DFT results

r²SCAN run on potassium hafnium zirconium fluoride K₄HfZrF₁₂ in C2 (remark: doubtful: it includes the strain energy of another functional's geometry) finished: energy of mixing from K2HfF6 and K2ZrF6 in the C2/c structure = 0.017 meV/atom